Nb4Ge3Sn [Pm]; r2SCAN; E_form 0.0 eV/atom
Ba3SrSi2S8 [C2]; PBEsol; E_form -1.6 eV/atom
BaHfSb2 [R-3m]; PBEsol; E_form -0.7 eV/atom
ScZrN [P-6m2]; LDA; E_form -1.5 eV/atom
Sn3GeSi [R3m]; HSE06; E_form 0.1 eV/atom
Zr2PdGa [P4/mmm, No. 123]; LDA; E_form -0.6 eV/atom
RhPtCu2Te8 [C2/m, No. 12]; PBEsol; E_form -0.2 eV/atom
TaSe2H [R3m, No. 160]; MS-PBEl (remark: doubtful: it includes the strain energy of another functional's geometry); E_form -0.7 eV/atom
RhAl3 [Pm-3n, No. 223]; LAK (remark: doubtful: it includes the strain energy of another functional's geometry); E_form -0.6 eV/atom
Ca4ZnCdAs4 [Cm]; vdW-DF2; E_form -1.0 eV/atom
Hf3ZrS8 [P-3m1, No. 164]; HSE06+D3(BJ); E_form -1.9 eV/atom
Ta2VGeSi5 [C2, No. 5]; r2SCAN; E_form -0.4 eV/atom
WSiO4 [I41md, No. 109]; HSE06; E_form -2.1 eV/atom
Ru2Ga3 [I4/mmm, No. 139]; r2SCAN; E_form -0.3 eV/atom
InGaAl2P4 [P-42m, No. 111]; LDA (remark: doubtful: it includes the strain energy of another functional's geometry); E_form -0.4 eV/atom
YAs2P [Pm]; HSE06 (remark: doubtful: it includes the strain energy of another functional's geometry); E_form -0.9 eV/atom
TlSbCl6 [C2/m, No. 12]; PBEsol; E_form -0.8 eV/atom
PbGe2Si2 [Imm2, No. 44]; r2SCAN; E_form 0.2 eV/atom
Ge11Sn5 [P3m1, No. 156]; SOGGA (remark: doubtful: it includes the strain energy of another functional's geometry); E_form 0.1 eV/atom
Mg2GeSe4 [I-42m]; PBEsol; E_form -0.8 eV/atom
CaNiZn [Imma, No. 74]; r2SCAN; E_form -0.2 eV/atom
TiSn2S3Se3 [R3]; r2SCAN (remark: doubtful: it includes the strain energy of another functional's geometry); E_form -0.7 eV/atom
BaSnS2 [Pm, No. 6]; HSE06; E_form -1.4 eV/atom
Ga5AlAs6 [C222, No. 21]; LDA (remark: doubtful: it includes the strain energy of another functional's geometry); E_form -0.4 eV/atom
PbGe13 [I-4m2, No. 119]; PBEsol; E_form 0.1 eV/atom
Mg4CdZnS6 [P2/m, No. 10]; PBEsol+D3(BJ); E_form -1.4 eV/atom
LaLuNSeF [C2/m, No. 12]; PBEsol; E_form -2.3 eV/atom
CdHg4Te5 [Imm2]; BLYP (remark: doubtful: it includes the strain energy of another functional's geometry); E_form -0.2 eV/atom
PbGaAlO4 [P4/nbm]; r2SCAN; E_form -2.0 eV/atom
CdIn2S2Se2 [C2, No. 5]; BLYP+D3(BJ); E_form -0.7 eV/atom
RbPbSbCl6 [P312, No. 149]; LDA (remark: doubtful: it relaxed to a cell whose proportions differ from the given one's by over 8%); E_form -1.3 eV/atom
CaIrP [P-6m2, No. 187]; PET-OMat-S (machine-learned potential); E_form -0.9 eV/atom